1. reaction Ta(N(CH3)2)N* → TaN* + N(CH3)2* on N-terminated ε-TaN(10-11): harmonic transition-state theory on r²SCAN+rVV10//rev-vdW-DF2 (remark: the same calculation in rev-vdW-DF2 missed its lab check on barriers; may include the slab's own magnetism) 200 °C forward rate constant, log10(k/s⁻¹) 5.5, 300 °C forward rate constant, log10(k/s⁻¹) 6.7, 400 °C forward rate constant, log10(k/s⁻¹) 7.5, log10 of the reverse reaction rate per site in s⁻¹ at unit coverages and 300 °C 9.0
2. SiHI$_3$(a) → SiI$_3$(a) + H(a) step on the C49-TiSi$_2$(021) slab terminated by Si (bulk cell with a < c < b): harmonic transition-state theory on RPBE//rev-vdW-DF2 (remark: the reactant is unbound in this method, so this means little) 200 °C forward rate constant, log10(k/s⁻¹) 11.4, 300 °C forward rate constant, log10(k/s⁻¹) 11.6, 400 °C forward rate constant, log10(k/s⁻¹) 11.8
3. *CH$_3$CCH → *CH$_3$CC + *H on the Al/Co-terminated CoAl(110) facet: harmonic transition-state theory on rev-vdW-DF2 (remark: this method missed its lab check on barriers) 200 °C forward rate constant, log10(k/s⁻¹) 4.9, 300 °C forward rate constant, log10(k/s⁻¹) 6.5, 400 °C forward rate constant, log10(k/s⁻¹) 7.7, log10 of the reverse reaction rate per site in s⁻¹ at unit coverages and 300 °C 5.5, base-10 logarithm of the reactive sticking coefficient at 300 °C 0.0
4. reaction SiCl2OC(CH3)(CHC(CH3)(O))* → SiClOC(CH3)(CHC(CH3)(O))* + Cl* on Ni/Si-terminated NiSi(010) (axes b < a < c): harmonic transition-state theory on rev-vdW-DF2 (remark: this method missed its lab check on barriers) 200 °C forward rate constant, log10(k/s⁻¹) 12.9, 300 °C forward rate constant, log10(k/s⁻¹) 12.8, 400 °C forward rate constant, log10(k/s⁻¹) 12.7, log10 of the reverse reaction rate per site in s⁻¹ at unit coverages and 300 °C 6.1
5. reaction CH3C(CH3)CHC(CH3)CH3* → Hdmpd* + H* on Ru(0001), Hdmpd: 2,4-dimethyl-1,3-pentadiene: harmonic transition-state theory on optB88-vdW//rev-vdW-DF2 (remark: the same calculation in rev-vdW-DF2 missed its lab check on barriers) 200 °C forward rate constant, log10(k/s⁻¹) 8.7, 300 °C forward rate constant, log10(k/s⁻¹) 9.4, 400 °C forward rate constant, log10(k/s⁻¹) 10.0, log10 of the reverse reaction rate per site in s⁻¹ at unit coverages and 300 °C 5.2
6. *CH$_3$CH$_2$CHC → *CH$_3$CHCHC + *H on RuAl(100) (Al-terminated): harmonic transition-state theory on RPBE//rev-vdW-DF2 200 °C forward rate constant, log10(k/s⁻¹) 3.5, 300 °C forward rate constant, log10(k/s⁻¹) 5.1, 400 °C forward rate constant, log10(k/s⁻¹) 6.2, log10 of the reverse reaction rate per site in s⁻¹ at unit coverages and 300 °C 4.8
7. reaction W(cyclo[CCHCHCHCH])(Cp)* → W(Cp)* + cyclo[CCHCHCHCH]* on W(110): harmonic transition-state theory on RPBE//rev-vdW-DF2 200 °C forward rate constant, log10(k/s⁻¹) 3.9, 300 °C forward rate constant, log10(k/s⁻¹) 5.5, 400 °C forward rate constant, log10(k/s⁻¹) 6.6, log10 of the reverse reaction rate per site in s⁻¹ at unit coverages and 300 °C 7.8
8. MoOCl$_4$* → MoOCl$_3$* + Cl* on Mo(110) already carrying 10.7 × 10¹⁴ NH/cm², A = 1.12 nm²: harmonic transition-state theory on r²SCAN+rVV10//rev-vdW-DF2 (remark: the same calculation in rev-vdW-DF2 missed its lab check on clean surfaces' barriers; the layer rearranges into a higher form than its reference, and a lower one may exist; may be too fast, as any rise to the separated fragments isn't counted) 200 °C forward rate constant, log10(k/s⁻¹) 7.8, 300 °C forward rate constant, log10(k/s⁻¹) 8.6, 400 °C forward rate constant, log10(k/s⁻¹) 9.2, log10 of the reactive sticking coefficient at 300 °C, neglecting site blocking by the layer 0.0
9. surface reaction SiH$_3$SiH$_2$_ads → SiH$_3$_ads + SiH$_2$_ads on TaSi$_2$(10$\bar{1}$2), Si termination: harmonic transition-state theory on RPBE//rev-vdW-DF2 (remark: only an estimate, as no saddle converged) 200 °C forward rate constant, log10(k/s⁻¹) 10.2, 300 °C forward rate constant, log10(k/s⁻¹) 10.6, 400 °C forward rate constant, log10(k/s⁻¹) 10.9, log10 of the reverse reaction rate per site in s⁻¹ at unit coverages and 300 °C 8.2
10. reaction AlCpCl* → Al(Cp)* + Cl* on Al-terminated Al3Ta(110): harmonic transition-state theory on rev-vdW-DF2 (remark: this method missed its lab check on barriers) 200 °C forward rate constant, log10(k/s⁻¹) 9.0, 300 °C forward rate constant, log10(k/s⁻¹) 9.6, 400 °C forward rate constant, log10(k/s⁻¹) 10.0, log10 of the reverse reaction rate per site in s⁻¹ at unit coverages and 300 °C 12.7
11. reaction cyclo[CH(SiI3)CHCHCHCH]* → cyclo[CH(SiI2)CHCHCHCH]* + I* on Si-terminated TiSi(210) (axes b < c < a): harmonic transition-state theory on RPBE//rev-vdW-DF2 (remark: the saddle is mainly another motion than the bond's breaking) 200 °C forward rate constant, log10(k/s⁻¹) 9.8, 300 °C forward rate constant, log10(k/s⁻¹) 10.1, 400 °C forward rate constant, log10(k/s⁻¹) 10.3, log10 of the reverse reaction rate per site in s⁻¹ at unit coverages and 300 °C 5.1, base-10 logarithm of the reactive sticking coefficient at 300 °C -5.7
12. the reaction Co(iPr-amd)* + H* → Co* + HiPr-amd* on Co/Si-terminated CoSi(100), HiPr-amd: N,N'-diisopropylacetamidine, iPr-amd: N,N'-diisopropylacetamidinate: harmonic transition-state theory on r²SCAN+rVV10//rev-vdW-DF2 (remark: the same calculation in rev-vdW-DF2 missed its lab check on barriers; the energy of spin polarization is rev-vdW-DF2's; may be too high, as its change with spin is borrowed; only an estimate, as no saddle converged; the slab's lower magnetic state isn't used) log10 of the site-normalized forward rate constant in s⁻¹ at unit coverages, 200 °C -10.3, log10 of the site-normalized forward rate constant in s⁻¹ at unit coverages, 300 °C -6.0, log10 of the site-normalized forward rate constant in s⁻¹ at unit coverages, 400 °C -3.0, log10 of the reverse reaction rate per site in s⁻¹ at unit coverages and 300 °C 1.9
13. scission of surface-bound COOH into surface-bound CO and OH on Ni(111): harmonic transition-state theory on RPBE//rev-vdW-DF2 200 °C forward rate constant, log10(k/s⁻¹) 9.5, 300 °C forward rate constant, log10(k/s⁻¹) 10.3, 400 °C forward rate constant, log10(k/s⁻¹) 10.8, log10 of the reverse reaction rate per site in s⁻¹ at unit coverages and 300 °C 2.0
14. surface reaction Ti(NH)I$_4$(ads) → Ti(HI)NI$_3$(ads) on TiN(100) with N/Ti termination: harmonic transition-state theory on RPBE//rev-vdW-DF2 (remark: a much lower path may exist; only an estimate, as no saddle converged) 200 °C forward rate constant, log10(k/s⁻¹) -30.4, 300 °C forward rate constant, log10(k/s⁻¹) -22.7, 400 °C forward rate constant, log10(k/s⁻¹) -17.4, log10 k$_r$ (s⁻¹) for the reverse reaction at 300 °C -14.0
15. reaction Mo(N(CH3)2)4* + H* → Mo(N(CH3)2)3* + HN(CH3)2* on Mo/N-terminated β-Mo2N(001): harmonic transition-state theory on r²SCAN+rVV10//rev-vdW-DF2 (remark: the same calculation in rev-vdW-DF2 missed its lab check on barriers; may include the slab's own magnetism; a lower path, on which other bonds change too, may exist) log10 of the site-normalized forward rate constant in s⁻¹ at unit coverages, 200 °C -1.0, log10 of the site-normalized forward rate constant in s⁻¹ at unit coverages, 300 °C 1.6, log10 of the site-normalized forward rate constant in s⁻¹ at unit coverages, 400 °C 3.4, log10 of the reverse reaction rate per site in s⁻¹ at unit coverages and 300 °C -6.9
16. *AlI$_2$ → *AlI + *I on the Al/Ir-terminated IrAl(110) facet: harmonic transition-state theory on rev-vdW-DF2 (remark: this method missed its lab check on barriers; DFT didn't follow the whole path) 200 °C forward rate constant, log10(k/s⁻¹) 10.6, 300 °C forward rate constant, log10(k/s⁻¹) 10.9, 400 °C forward rate constant, log10(k/s⁻¹) 11.1, log10 of the reverse reaction rate per site in s⁻¹ at unit coverages and 300 °C 6.7
17. step in which adsorbed H$_2$O and adsorbed F react to give adsorbed HF and adsorbed OH on Rh(111): harmonic transition-state theory on RPBE//rev-vdW-DF2 (remark: a lower minimum lies just before the saddle) log10 of the site-normalized forward rate constant in s⁻¹ at unit coverages, 200 °C 11.9, log10 of the site-normalized forward rate constant in s⁻¹ at unit coverages, 300 °C 12.1, log10 of the site-normalized forward rate constant in s⁻¹ at unit coverages, 400 °C 12.3
18. Ni(CH$_3$N(CH$_3$)CH$_2$CHN(CH$_3$)CH$_3$)Cl$_2$* → NiCl$_2$* + CH$_3$N(CH$_3$)CH$_2$CHN(CH$_3$)CH$_3$* on the Si-terminated NiSi$_2$(111) surface: harmonic transition-state theory on optB88-vdW//rev-vdW-DF2 (remark: the same calculation in rev-vdW-DF2 missed its lab check on barriers; the path may rise further; only an estimate, as no saddle converged) 200 °C forward rate constant, log10(k/s⁻¹) 12.2, 300 °C forward rate constant, log10(k/s⁻¹) 12.2, 400 °C forward rate constant, log10(k/s⁻¹) 12.2, log10 of the reverse reaction rate per site in s⁻¹ at unit coverages and 300 °C -1.8
19. the reaction C2H4* → 2 CH2* on Si-terminated CoSi2(111): harmonic transition-state theory on r²SCAN+rVV10//rev-vdW-DF2 (remark: the same calculation in rev-vdW-DF2 missed its lab check on barriers; the barrier may be too low, as DFT didn't follow the whole path) 200 °C forward rate constant, log10(k/s⁻¹) 5.8, 300 °C forward rate constant, log10(k/s⁻¹) 7.1, 400 °C forward rate constant, log10(k/s⁻¹) 8.0, log10 of the reverse reaction rate per site in s⁻¹ at unit coverages and 300 °C 6.1, base-10 logarithm of the reactive sticking coefficient at 300 °C -0.8
20. scission of surface-bound CH$_3$N(C)CH into surface-bound CH$_3$NC and CH on Co(0001): harmonic transition-state theory on rev-vdW-DF2 (remark: this method missed its lab check on barriers) 200 °C forward rate constant, log10(k/s⁻¹) 9.1, 300 °C forward rate constant, log10(k/s⁻¹) 9.9, 400 °C forward rate constant, log10(k/s⁻¹) 10.4, log10 of the reverse reaction rate per site in s⁻¹ at unit coverages and 300 °C 3.0
21. surface reaction Al(CH$_3$)$_3$Cl_ads → Al(CH$_3$)$_2$Cl_ads + CH$_3$_ads on Al$_3$Ti(110), Al termination: harmonic transition-state theory on r²SCAN+rVV10//rev-vdW-DF2 (remark: the same calculation in rev-vdW-DF2 missed its lab check on barriers) 200 °C forward rate constant, log10(k/s⁻¹) 8.2, 300 °C forward rate constant, log10(k/s⁻¹) 8.8, 400 °C forward rate constant, log10(k/s⁻¹) 9.3
22. the reaction cyclo[CH(O)CH2CH2CHCHCH2CH2CH]* → cyclo[C(O)CH2CH2CHCHCH2CH2CH]* + H* on Cu(111): harmonic transition-state theory on RPBE//rev-vdW-DF2 200 °C forward rate constant, log10(k/s⁻¹) 2.7, 300 °C forward rate constant, log10(k/s⁻¹) 4.6, 400 °C forward rate constant, log10(k/s⁻¹) 5.9, log10 of the reverse reaction rate per site in s⁻¹ at unit coverages and 300 °C 3.1
23. surface decomposition of CH$_3$* to CH$_2$* + H* on the Al termination of θ-CuAl$_2$(001): harmonic transition-state theory on optB88-vdW//rev-vdW-DF2 (remark: the same calculation in rev-vdW-DF2 missed its lab check on barriers) 200 °C forward rate constant, log10(k/s⁻¹) -2.7, 300 °C forward rate constant, log10(k/s⁻¹) -0.1, 400 °C forward rate constant, log10(k/s⁻¹) 1.7, log10 of the reverse reaction rate per site in s⁻¹ at unit coverages and 300 °C -0.5
24. CH$_3$NH$_2$_ad → CH$_3$NH_ad + H_ad on RhSi(011) (MnP-type, Si-terminated, axes b < a < c): harmonic transition-state theory on rev-vdW-DF2 (remark: this method missed its lab check on barriers) 200 °C forward rate constant, log10(k/s⁻¹) 6.2, 300 °C forward rate constant, log10(k/s⁻¹) 7.4, 400 °C forward rate constant, log10(k/s⁻¹) 8.3, log10 of the reverse reaction rate per site in s⁻¹ at unit coverages and 300 °C 6.6, base-10 logarithm of the reactive sticking coefficient at 300 °C 0.0
25. reaction NiCl* → Ni* + Cl* on Ni-terminated δ-Ni2Si(100) (axes b < a < c): harmonic transition-state theory on r²SCAN+rVV10//rev-vdW-DF2 (remark: the same calculation in rev-vdW-DF2 missed its lab check on barriers) 200 °C forward rate constant, log10(k/s⁻¹) 8.9, 300 °C forward rate constant, log10(k/s⁻¹) 9.5, 400 °C forward rate constant, log10(k/s⁻¹) 10.0, log10 of the reverse reaction rate per site in s⁻¹ at unit coverages and 300 °C 11.7
26. *CH$_2$CHC → *CHCHC + *H on Mo$_3$Si(110) (Si-terminated): harmonic transition-state theory on optB88-vdW//rev-vdW-DF2 (remark: the same calculation in rev-vdW-DF2 missed its lab check on barriers) 200 °C forward rate constant, log10(k/s⁻¹) 4.9, 300 °C forward rate constant, log10(k/s⁻¹) 6.3, 400 °C forward rate constant, log10(k/s⁻¹) 7.3, log10 of the reverse reaction rate per site in s⁻¹ at unit coverages and 300 °C 7.3
27. reaction SiH2OCH3* → SiHOCH3* + H* on Si-terminated ZrSi2(021) (axes c < a < b): harmonic transition-state theory on optB88-vdW//rev-vdW-DF2 (remark: the same calculation in rev-vdW-DF2 missed its lab check on barriers) 200 °C forward rate constant, log10(k/s⁻¹) 6.6, 300 °C forward rate constant, log10(k/s⁻¹) 7.6, 400 °C forward rate constant, log10(k/s⁻¹) 8.3, log10 of the reverse reaction rate per site in s⁻¹ at unit coverages and 300 °C 7.9
28. the reaction RhCl3* + AlI2* → AlClI2* + RhCl2* on Al/Rh-terminated RhAl(110): harmonic transition-state theory on rev-vdW-DF2 (remark: this method missed its lab check on barriers; a pose with a barely broken bond is lower; close to its periodic image, so may depend on the cell's size) log10 of the site-normalized forward rate constant in s⁻¹ at unit coverages, 200 °C 9.1, log10 of the site-normalized forward rate constant in s⁻¹ at unit coverages, 300 °C 9.7, log10 of the site-normalized forward rate constant in s⁻¹ at unit coverages, 400 °C 10.1, log10 of the reverse reaction rate per site in s⁻¹ at unit coverages and 300 °C 1.4
29. the reaction CH2NH* → CHNH* + H* on Ru/Si-terminated CsCl-type RuSi(110): harmonic transition-state theory on RPBE//rev-vdW-DF2 200 °C forward rate constant, log10(k/s⁻¹) 6.5, 300 °C forward rate constant, log10(k/s⁻¹) 7.7, 400 °C forward rate constant, log10(k/s⁻¹) 8.5, log10 of the reverse reaction rate per site in s⁻¹ at unit coverages and 300 °C 6.6, base-10 logarithm of the reactive sticking coefficient at 300 °C -7.6
30. the reaction Al(CH3)2ClI* + TiI3* → Ti(CH3)I3* + Al(CH3)ClI* on Al-terminated γ-TiAl(110): harmonic transition-state theory on optB88-vdW//rev-vdW-DF2 (remark: the same calculation in rev-vdW-DF2 missed its lab check on barriers; the saddle is only one stage's, and another may be higher; the barrier may be too low, as DFT didn't follow the whole path; DFT didn't follow the whole path) log10 of the site-normalized forward rate constant in s⁻¹ at unit coverages, 200 °C 3.1, log10 of the site-normalized forward rate constant in s⁻¹ at unit coverages, 300 °C 4.7, log10 of the site-normalized forward rate constant in s⁻¹ at unit coverages, 400 °C 5.7, log10 of the reverse reaction rate per site in s⁻¹ at unit coverages and 300 °C 3.5
31. reaction CO* → C* + O* on Si-terminated PtSi(011) (axes b < a < c): harmonic transition-state theory on r²SCAN+rVV10//rev-vdW-DF2 (remark: the same calculation in rev-vdW-DF2 missed its lab check on barriers; the surface itself rearranges; a much lower path may exist) 200 °C forward rate constant, log10(k/s⁻¹) -13.4, 300 °C forward rate constant, log10(k/s⁻¹) -9.0, 400 °C forward rate constant, log10(k/s⁻¹) -6.0, log10 of the reverse reaction rate per site in s⁻¹ at unit coverages and 300 °C -1.6, base-10 logarithm of the reactive sticking coefficient at 300 °C -18.0
32. the reaction CH2CCHC* → CH2CCC* + H* on Sc/Si-terminated ScSi(010) (axes c < a < b): harmonic transition-state theory on r²SCAN+rVV10//rev-vdW-DF2 (remark: the same calculation in rev-vdW-DF2 missed its lab check on barriers) 200 °C forward rate constant, log10(k/s⁻¹) 1.9, 300 °C forward rate constant, log10(k/s⁻¹) 3.9, 400 °C forward rate constant, log10(k/s⁻¹) 5.2, log10 of the reverse reaction rate per site in s⁻¹ at unit coverages and 300 °C 4.3